Calculated properties

H in Cu containing 20000 ppm Ti at 275 °C by our DFT code (LDA) → migration barrier 0.406 eV, trap's binding energy 0.118 eV, log10 of the apparent Sieverts' constant in mol/(m³ Pa^½) -1.68, log10 of the permeability in mol/(m s Pa^½) -12.06
H in Pd containing 100 ppm of vacancies at 25 °C by VASP (PBEsol) → migration barrier 0.318 eV, trap's binding energy 0.182 eV, log10 of the apparent Sieverts' constant in mol/(m³ Pa^½) 5.21, log10 of the permeability in mol/(m s Pa^½) -6.898